First-principles data

Within r²SCAN, monoclinic SSc3Te in #11 is found to have a ρ of 4.61 g/cm³, an energy relative to competing phases of 95 meV per atom, an E_coh per atom of 4.76 eV per atom and a DOS at the Fermi level of 0.66 per eV per atom.
Within DFT-LDA, cubic Be2CoNi in #225 (compare: elements) is found to have a LDA equilibrium volume of 8.20 Å3/atom and a LDA formation energy of -0.468 eV per atom.
Interstitial O in La4YON4 in C2/m was studied in r²SCAN+rVV10, where its O–host binding energy for a single guest atom equals 3.46 eV, its volume change on inserting one O atom equals 14.6 Å³ and its net cell magnetic moment change ΔM for one added O atom equals 0.00 μB.
Within DD-RSH-CAM with spin-orbit coupling, rhombohedral BiLiS2 in #166 is found to have a calculated VBM–CBM gap of 1.38 eV.
Within r²SCAN+rVV10, orthorhombic HfMoO10V2 in #31 is found to have a formation energy per atom of -2.65 eV per atom.
Within r²SCAN, tetragonal AlCa2FO4Sr in #140 is found to have a formation energy per atom of -3.44 eV per atom.
A (0001) slab of hexagonal AlFe3Te2 in #194 (slab: large) was studied in learned potential, on a structure that it relaxed and DFT didn't, where its MLIP adsorption energy of O (MLIP-relaxed structure, no DFT relaxation) equals 1.86 eV.
SrMg4Ge3 in P4/mmm was studied in r²SCAN, where its formation energy per atom equals -0.46 eV per atom.
orthorhombic PaSeSi in #62 was studied in r²SCAN, where its mean atomic volume equals 22.4 Å3/atom.
tetragonal Hg3Zr2 in #139 was studied in GGA-PBEsol, where its shear modulus equals 35 GPa and its E equals 95 GPa.
tetragonal AlNi5P in #123 was studied in DFT-LDA, where its compression modulus equals 227 GPa.
monoclinic K5Mo2O8(OH)·H2O in #11 was studied in r²SCAN, where its calculated smallest direct gap equals 4.00 eV and its calculated band gap in the presence of spin-orbit coupling equals 3.85 eV.
Within r²SCAN+D4, trigonal Br2Ge3I4 in #164 is found to have a mean atomic volume of 34.1 Å3/atom.
Within r²SCAN+rVV10, a (10-13) slab of hexagonal NaTaTe2 in #194 (remark: may be polar) is found to have a surface energy of 0.60 J m-2.
As measured, CuI (F-43m) has a density of 5.67 g/cm³ (marshite) and a cohesive energy of 2.66 eV per atom (heats of formation). Within r²SCAN, gamma-CuI in #216 is found to have a ρ of 5.79 g/cm³ and an E_coh per atom of 2.77 eV per atom.
Within r²SCAN+rVV10, a (11-1) slab of monoclinic Ag12AsCd11Ga12GdTe35 in #8 is found to have a surface energy of 0.46 J m-2.
orthorhombic As2BeGe in #29 was studied in G0W0@r²SCAN (with r²SCAN's spin-orbit coupling added), where its minimum vertical band gap from one-shot GW with spin-orbit coupling equals 1.39 eV and its calculated ΔEg (direct minus fundamental, SOC-corrected G0W0) equals 0.02 eV.
Within r²SCAN+U, tetragonal FeNbO4 in #109 is found to have a largest local moment of 4.00 μB, a magnetization of 0.00 T and an energy by which FM order is favored over the best competing order of -79 meV per magnetic atom.
CuIn4Nb5O20 in P-1 was studied in r²SCAN (remark: the magnetic order is undecided), where its total magnetic moment per atom equals 0.07 Bohr magnetons per atom.
trigonal CrHg8P15 in #156 was studied in r²SCAN, where its ρ equals 6.48 g/cm³, its energy relative to competing phases equals 125 meV per atom and its E_coh per atom equals 2.36 eV per atom.
In the lab, K2P2Pd (Cmcm) shows a density of 3.142 g/cm³ (K2PdAs2 type, X-ray). orthorhombic K2P2Pd in #63 was studied in r²SCAN+rVV10, where its ρ equals 3.19 g/cm³, its energy relative to competing phases equals -64 meV per atom and its E_coh per atom equals 3.31 eV per atom.
orthorhombic NiSnTb in #62 was studied in r²SCAN, where its compression modulus equals 96 GPa.
A (001) slab of monoclinic GeNaO5RbSn in #14 was studied in r²SCAN, where its valence band maximum below the vacuum level equals 4.47 eV.
Within DD-r²SCANH with spin-orbit coupling, tetragonal BiOS in #139 is found to have a DD-r2SCANH minimum direct gap minus fundamental gap of 0.62 eV.